DFT results

* FeIn3 (P4_2/mnm), (101) slab: r2SCAN+rVV10 WF 4.36 eV
* Y2Au2Zn15 (R-3m): r2SCAN V/N 15.8 Å^3/atom
* ScCrC2 (P6_3/mmc): r2SCAN calculated E_g 0.00 eV
* DySeF (P4/nmm): HSE06+D3 (remark: 4f moments left out) magnetization M 0.00 μB per atom
* CeThCN (R3m): r2SCAN (remark: the magnetic order is undecided) maximum local magnetic moment 0.45 Bohr magnetons, net magnetization 0.00 T, abs((N_↑ − N_↓)/(N_↑ + N_↓)) at E_F 0.00 %, energy gain of the FM state over the most stable alternative spin configuration -1 meV per magnetic atom
* InPaO4 (I41/amd): HSE06 calculated smallest direct gap 3.91 eV, calculated E_gap with SO coupling 3.87 eV
* Sc6Co16Si7 (Fm-3m), (100) slab: BEEF-vdW, on RPBE's structures O adsorption energy (BEEF-vdW) -3.25 eV, N adsorption energy (BEEF-vdW) -2.66 eV, nitrogen adsorption energy minus oxygen adsorption energy with the BEEF-vdW functional 0.59 eV
* Pd13Te2 (P-1), (221) slab: r2SCAN WF 4.98 eV
* FeSi26C27 (F-43m), (100) surface: r2SCAN surface formation energy 3.67 J/m^2
* FeBe12 (I4/mmm): r2SCAN elongation of the equilibrium morphology 1.02, flatness of the equilibrium crystal shape 1, largest {hkl} Wulff area fraction 23 %, weighted surface energy γ̄ (Wulff shape) 2.105 J/m^2, 5 nm particle formation energy 0.125 eV per atom, Wulff shape sphericity Ψ 0.96
* UNi8 (I4/mmm), (101) slab, no spin: r2SCAN surface formation energy 2.01 J/m^2
* Ca3Zn3Ga8 (Immm), (012) slab: r2SCAN surface formation energy 0.80 J/m^2
* TiS2 (titanium disulfide) (P-3m1): r2SCAN calculated smallest direct gap 0.64 eV
* CaPtCu (Pnma), (112) slab: r2SCAN+rVV10 WF 3.59 eV
* Sc3ZrO (Cm): r2SCAN elongation of the equilibrium morphology 1.05, flatness of the equilibrium crystal shape 1.02, weighted surface energy γ̄ (Wulff shape) 1.394 J/m^2, 5 nm particle formation energy -1.044 eV per atom, Wulff shape sphericity Ψ 0.94
* Zr3AsO (Cmcm), (130) slab, slab: large: RPBE DFT-RPBE adsorption energy E_ads of H -0.997 eV